First-principles data

Calculations on Sn substituting for Bi in Cs3Bi2 (C2/c) (12.5% Sn) with r2SCAN meta-GGA yield a cell length a of 10.23 Å, a length of lattice vector b of 10.48 Å, a cell length c of 10.31 Å, a mean dopant–nearest-neighbour distance of 2.762 Å and a volumetric strain based on volume per atom of 0.483 %.

With r2SCAN meta-GGA, we obtain for Al at the C position (site 1 of 3) in Ag2CO3 (#174) (sublattice concentration 1/6) a cell length a of 9.178 Å, a cell length c of 3.262 Å, a mean dopant–neighbour distance over the 3 closest atoms of 1.700 Å and a volumetric strain based on volume per atom of 2.206 %.